Calculated properties

Crystal, Symmetry, System, Theory, Remark, Result, lab value
Ir₃Y, "C2/m, No. 12", -, PBEsol, -, min. optical phonon freq. at Γ (imag. as negative) 31.68 cm⁻¹, -
Cu₅Pt, "Cm, No. 8", -, HSE06, -, density of electronic states g(E) within roughly 0.4 eV on either side of the Fermi level 0.267 states/eV per atom, -
Al₂In₂NP₃, "P3m1, No. 156", "neutral N vacancy, 32-site supercell", r²SCANh, doubtful, total magnetic moment per cell 0.500 μB; largest local magnetic moment (spin contribution) 0.067 μB, -
AgCu₆Ir, "P4/mmm, No. 123", "neutral Cu antisite on the Ag site, 32-atom supercell, referenced to the pure elements", r²SCAN+SOC, doubtful: it includes the strain energy of another functional's geometry, E_f -0.21 eV, -
ordered PbS₀.₂₅Se₀.₅Te₀.₂₅, "P4/mmm, No. 123", -, HSE06, -, formation energy from the elements -0.53 eV per atom, -
(311) α-CaF₂ surface, -, thickness t = 6.5 Å, r²SCAN+rVV10, -, E_vac − E_VBM 8.34 eV, "CaF2 (Fm-3m): ionisation energy = 11.96 eV (printed as work function, Fermi energy plus half the gap)"
skippenite (Bi₂Se₂Te), "R-3m, No. 166", "Mo on the Bi site, 1 of 14 replaced", LDA, -, total magnetic moment per cell 3.001 μB; largest local magnetic moment (spin contribution) 2.113 μB, -
AgNiSO4F, P-1, "neutral O vacancy (site 2 of 4), 32-atom cell", PBEsol+DMFT, -, largest local d moment surviving at long times in the paramagnet 1.911 μB; largest unscreened (instantaneous) d-shell local moment 1.935 μB, -
Ti6Si3N2, C2/m, -, r2SCAN, -, density of electronic states g(E) within roughly 0.4 eV on either side of the Fermi level 0.579 states/eV per atom, -
RuO2, P42/mnm, "H substituting for O, 1 in 16", r2SCAN, -, unit-cell parameter a 4.476 angstrom; cell length c 3.086 angstrom; mean distance between the dopant and its 3 nearest neighbours 1.919 angstrom; change in average atomic volume -0.832 %, -
(11-20) Au₂LaMgZn₂ surface, "P-3m1, No. 164", thickness t = 4.5 Å, AM05, -, density of electronic states g(E) within roughly 0.2 eV on either side of the Fermi level 0.718 states/eV per atom, -
CoIS, "C2/m, No. 12", -, GW (G0W0@PBEsol), -, theoretical electronic band gap 0.69 eV, -
Ta4Mn5NbNi2, C2/m, -, HSE06, -, formation energy from the elements 0.64 eV per atom, -
NaZnAsO4, I-4, "(100) surface, 12.8 Å film", mBEEF, -, E_vac − E_VBM 7.41 eV, -
(110) Co₃CuPt₄ surface, "P4/mmm, No. 123", thickness t = 9.5 Å, HISS, -, theoretical electronic band gap 0.00 eV, -
BaPd2Ga, P63/mmc, "(10-10) surface, 11.4 Å film", r2SCAN, -, density of electronic states g(E) within roughly 0.2 eV on either side of the Fermi level 0.645 states/eV per atom, -
HgSb₂, "P-3m1, No. 164", "neutral Hg vacancy, 27-atom supercell, Sb-rich conditions", PBEsol, -, E_f 0.41 eV, -
MoSe₆VW, "Cm, No. 8", -, BEEF-vdW, -, density of electronic states g(E) within roughly 0.2 eV on either side of the Fermi level 0.258 states/eV per atom; spin polarization near the Fermi level -29.90 %; largest local magnetic moment (spin contribution) 0.636 μB, -
(010) AlSbTe₃ surface, "P2₁/m, No. 11", thickness t = 8.1 Å, HSE12s, -, theoretical E_g^dir 1.702 eV, -
(101) SeZn surface, "P4₂/mnm, No. 136", thickness t = 10.4 Å, TM, doubtful: it includes the strain energy of another functional's geometry, E_surf 0.43 J/m2, "SeZn (F-43m): surface energy = 0.6 J/m² ((110) face, fracture energy, fracture experiments)"
sigma-Ni2P2O7, P21/c, "(010) surface, 4.9 Å film", HSE06, not the ground state, average nearest-neighbor distance ⟨d_NN⟩ 1.616 angstrom; slab thickness between the outermost nuclei 3.909 angstrom; shortest interatomic contact 1.513 angstrom, -
Ga₂Rh₃V, "P4/mmm, No. 123", -, LDA, -, density of electronic states g(E) within roughly 0.4 eV on either side of the Fermi level 0.587 states/eV per atom, -
GaLa₃MnS₇, "P6₃, No. 173", "Se on the S site (site 1 of 3), 1 of 14 replaced", BEEF-vdW, not the ground state, total magnetic moment per cell 10 μB; largest local magnetic moment (spin contribution) 4.264 μB, -
ordered MgGa₁.₅Al₀.₅O₄, "C2/m, No. 12", "neutral Mg vacancy, 28-site supercell", HLE17, -, total magnetic moment per cell 1.996 μB; largest local magnetic moment (spin contribution) 0.408 μB, -
BaCaPt2Ga2, P-3m1, "(11-20) surface, 8.8 Å film", r²SCAN+D3(BJ), -, density of electronic states g(E) within roughly 0.2 eV on either side of the Fermi level 0.489 states/eV per atom, -
ordered In₀.₇₅Ga₀.₂₅P₀.₅As₀.₅, "R3m, No. 160", "Sn on the P site (site 1 of 4), 1 of 12 replaced", HSE06, doubtful: it includes the strain energy of another functional's geometry, energy of substitution 2.05 eV, -
(010) ordered Hf₀.₅Ti₀.₅Ni surface, "P2₁/m, No. 11", thickness t = 4.0 Å, r²SCAN+rVV10, -, work function φ 4.27 eV, -
AlO₆ScY₂, "R-3, No. 148", -, HSE06, -, theoretical E_g^dir 6.087 eV, -
pyrite-type PdSe₂, -, "Ga on the Pd site, 1 of 8 replaced", HSE06, doubtful: it includes the strain energy of another functional's geometry, energy of substitution 0.20 eV, -
HfS₃, "P2₁/m, No. 11", "Ce on the Hf site, 1 of 12 replaced", MACE-MPA-0+D3(BJ) (machine-learned potential), -, energy of substitution -0.04 eV, -
(100) CuNiZr₄ surface, "I422, No. 97", thickness t = 6.5 Å, r2SCAN, -, average nearest-neighbor distance ⟨d_NN⟩ 2.628 angstrom; slab thickness between the outermost nuclei 4.904 angstrom; shortest interatomic contact 2.540 angstrom, -
RuCo2Ni, P4/mmm, "neutral Co vacancy, 32-atom cell", r²SCAN+rVV10, -, density of electronic states g(E) within roughly 0.4 eV on either side of the Fermi level 0.883 states/eV per atom; spin polarization near the Fermi level -33.95 %; total magnetic moment per cell 46.65 μB; largest local magnetic moment (spin contribution) 2.096 μB, -